{"compound": "orthorhombic AlGaZn2Ca", "space_group": "Imm2", "system": "(100) surface plane, t_film = 12.2 Å", "method": "HSE06", "calculated energy gap [eV]": 0.00}
{"compound": "rhombohedral Zn4BeS5", "space_group": "R3m", "system": "(11-20) surface plane, t_film = 5.6 Å", "method": "HSE06", "calculated energy gap [eV]": 3.54}
{"compound": "CsRb2Na15As6", "space_group": "P31m", "method": "M11", "calculated energy gap [eV]": 4.50}
{"compound": "NaSnF2Cl", "space_group": "P21/m", "method": "HSE06", "calculated energy gap [eV]": 4.52}
{"compound": "Rb5Cl4I", "space_group": "C2/m", "system": "(100) surface, 6.8 Å film", "method": "GW (G₀W₀@PBE)", "remark": "doubtful", "calculated energy gap [eV]": 6.19}
{"compound": "triclinic Nb3TaTi2", "space_group": "P-1", "system": "(001) surface plane, t_film = 13.8 Å", "method": "r²SCAN+D3(BJ)-ATM", "calculated energy gap [eV]": 0.00}
{"compound": "tetragonal TiHf2Si2", "space_group": "P4/mbm", "method": "HSEsol", "calculated energy gap [eV]": 0.00}
{"compound": "orthorhombic B3AlNAs3", "space_group": "Amm2", "method": "GFN1-xTB (tight binding)", "calculated energy gap [eV]": 0.86}